We ran DFT (r2SCAN) on La3BiO6(0001) surface (space group R-3, #148) (remark: may be polar) and found that its γ_surf is 0.80 J/m2.
When SnWO4(010) surface (space group Pnna, #52) is calculated with DFT (r2SCAN) (remark: may be polar), the γ_surf is 1.99 J/m2.
We ran DFT (r2SCAN) on the (10-11) surface of Dy2Fe14Al3 (space group R-3m) and found that its γ_surf is 1.82 J/m2.
We ran DFT (r2SCAN) on the (02-21) surface of Ti3TaCo8 (space group R3m) and found that its γ_surf is 2.69 J/m2.